{"compound": "gaseous BCl2(dmae)⁺", "system": "doublet, cation of: dichloro(2-dimethylaminoethoxy)borane", "method": "ωB97X-D3(BJ)", "shortest B-Cl distance (center to ligand) [Å]": 1.757, "longest B-Cl distance (center to ligand) [Å]": 1.865, "B-O distance [Å]": 1.482, "B-N distance [Å]": 1.597, "Cl-B-Cl angle [degrees]": 116, "smallest Cl-B-N angle [degrees]": 111}
{"compound": "otherwise H-terminated Si(001)-(2×1)", "system": "reaction AsH2* + H* → AsH* + H2(g) (elimination from an adsorbed fragment; the group's H leaves with the other site's H) at the two atoms of one dimer (Ge-AsH2 and Ge-H), 2.36 nm² cell", "method": "rev-vdW-DF2//r2SCAN+rVV10", "remark": "not checked against measurements; a spin crossing wasn't calculated; its electronic state is in doubt", "activation barrier [eV]": 1.56, "overall barrier (largest rise from any state to a later one, desorption included) [eV]": 1.67}
{"compound": "an O vacancy with added F near the interface of amorphous Al2O3 on amorphous In3GaZn2O8", "system": "0.4 Å into the amorphous Al2O3 from interface 2", "method": "HISS", "remark": "one site in one model; shallow levels aren't counted; includes a wider rearrangement of the stack", "stable charge across the gap of amorphous In3GaZn2O8 [e]": 1}
{"compound": "non-crystalline In–Ga–Zn oxide with [In]:[Ga]:[Zn] = 5:1:3", "system": "In atom (bonded to 5 O at 2.05 to 2.20 Å), defect-free, quenched sample 3", "method": "r²SCAN", "remark": "such values missed their lab check, which had only other elements; a learned potential made the glass", "quadrupole coupling C_Q of ¹¹⁵In [MHz]": -118, "field-gradient asymmetry η": 0.21}
{"compound": "Mg-Mo co-doped wurtzite GaN with 12.5% Mg and 4.17% Mo on the cation sites", "system": "stress-free, one quasi-random Ga40Mg6Mo2N48 cell, single domain", "method": "r2SCAN+rVV10", "remark": "not checked against measurements", "piezoelectric constant e33 [C/m²]": 0.99, "piezoelectric constant e31 [C/m²]": -0.42, "piezoelectric constant e15 [C/m²]": -0.26, "piezoelectric constant e31,f of a clamped film [C/m²]": -0.72}
{"compound": "Al2O3 on a 4H-SiC(0001) substrate", "system": "C atom (bonded to 3 Si at 1.87 to 1.90 Å and 1 Al at 1.99 Å; 3.0 Å from the defect's centre; 0.8 Å into the 4H-SiC from the interface at the C face (000-1) of 4H-SiC) at a C dangling bond (backed by three Si) (charge 0; spin moment 1 μB; 1.1 Å into the 4H-SiC from the interface at the C face (000-1) of 4H-SiC) in a stack", "method": "PBEsol ΔSCF on HSE06 geometries", "remark": "atoms' shifts narrowly missed their lab check; one small model of the interface; the mean of any spin-split line", "core-level C 1s binding-energy shift (relative to the same atom without the defect) [eV]": -0.05}
{"compound": "hafnon (HfSiO4)", "system": "B_Hf defect", "method": "DD-RSH-CAM", "remark": "a charge may not be stable; the carriers may be the host's own; this method missed its lab check", "transition level above valence band (+2/+1) [eV]": 2.05, "transition level below conduction band (+2/+1) [eV]": 6.81, "transition level above valence band (+1/0) [eV]": 2.20, "transition level below conduction band (+1/0) [eV]": 6.67}
{"compound": "gas-phase electron-impact dissociative ionization e + Ru(C4H6)(CO) → Ru(C4H6)⁺ + CO + 2e", "system": "ligand: butadiene", "method": "CCSD(T)//ωB97X-D3(BJ)", "remark": "not checked against measurements; some of this molecule's thresholds have a large triples correction", "thermochemical threshold energy at 0 K [eV]": 8.69}
{"compound": "orthorhombic CoNbSi", "space_group": "#62", "system": "r2SCAN structure, axes b < a < c", "method": "LAK", "ballistic conductance per area (across the (001) plane) [×10¹⁵ S/m²]": 0.166, "ballistic conductance per area (across the (100) plane) [×10¹⁵ S/m²]": 0.137, "ballistic conductance per area (across the (010) plane) [×10¹⁵ S/m²]": 0.202, "ballistic conductance per area (across the (110) plane) [×10¹⁵ S/m²]": 0.182, "ballistic conductance per area (across the (101) plane) [×10¹⁵ S/m²]": 0.155, "ballistic conductance per area (across the (011) plane) [×10¹⁵ S/m²]": 0.198}
{"compound": "C_In point defect in suspended monolayer InSe", "method": "dielectric-dependent range-separated hybrid r2SCAN", "remark": "such values missed their lab check", "transition level above valence band (+1/0) [eV]": 1.50, "transition level below conduction band (+1/0) [eV]": 1.67, "transition level relative to the vacuum level (+1/0) [eV]": -5.44, "transition level above valence band (0/-1) [eV]": 2.47, "transition level below conduction band (0/-1) [eV]": 0.71, "transition level relative to the vacuum level (0/-1) [eV]": -4.48}
{"compound": "gas-phase dissociative electron attachment e⁻ + BBr3(NCMe) → BBr2(NCMe)⁻ + Br", "system": "NCMe: acetonitrile", "method": "r2SCAN-D4//ωB97X-D3(BJ)", "remark": "not checked against measurements", "thermochemical threshold energy at 0 K [eV]": 1.18}
{"compound": "electron-induced cleavage of a free TeO(OH) molecule into neutral TeO, the OH⁺ fragment ion and 2 outgoing electrons", "method": "r2SCAN-D4//ωB97X-D3(BJ)", "remark": "not checked against measurements", "thermochemical threshold energy at 0 K [eV]": 15.67}